Task: estimate the GFN1-xTB (tight binding) result for GeBi₂Se₄ (R3̄m) (at 1 gigapascals).
Answer: volume 23 Å³ per atom

Q: What does HSEsol give for TiPd5Si4 (P4/mmm) (on the lattice of TiRu5Si4)?
A: The magnetic moment per atom is 0.1 Bohr magnetons per atom.

Task: estimate the DFT (LDA) result for MgZrIrTl (F-43m).
Answer: direction-averaged hole mass mh (harmonic mean) 0.498 m_0

Task: estimate the hybrid DFT (HSE06) result for MoRu (Pmmn) (remark: doubtful: it includes the strain energy of another functional's geometry).
Answer: enthalpy of formation 0.2 eV/atom

Task: estimate the DFT (r2SCAN) result for the rubidium silver zinc selenide RbAgZnSe₂ (Cmme).
Answer: enthalpy of formation -0.8 eV/atom

Q: What does hybrid DFT (HSE06) give for SrLiSF (P4/nmm)?
A: The theoretical bandgap energy is 4.7 eV.

Q: What does hybrid DFT (HSE06) give for the Nb-Ru compound Nb₅Ru (P4/mmm)?
A: The theoretical bandgap energy is 0.0 eV.

Q: What does hybrid DFT (HSE06) give for the Nb-Co-Ni-Al compound NbCoNiAl (F4̄3m) (remark: doubtful)?
A: The enthalpy of formation is -0.5 eV/atom.